Simulation summary

Compound, Case, Theory, Remark, Result
reaction Mo(CH2CHCH2)Cp(CO)2* + O* → Mo(CH2CHCH2)Cp(CO)* + CO2* on Mo(110) precovered with 4.6 O per nm², surface cell area 1.75 nm², optB88-vdW//rev-vdW-DF2, "the same calculation in rev-vdW-DF2 missed its lab check on clean surfaces' barriers; the barrier may be too high, as the path starts above the reactants' lowest state; the clean surface's cell may differ in width", "coverage-induced shift of the transition-state energy from its clean-surface value, both relative to the gas phase 1.34 eV"
Zr solute atom in the Σ7 (321)/[-111] symmetric tilt GB in face-centred cubic Rh, "Rh substitutional site, 3.4 Å off the boundary plane, 1 solute/0.81 nm²", r²SCAN, this method missed its lab check, segregation energy ΔE_seg from a bulk Rh substitutional site (negative if bound) -0.13 eV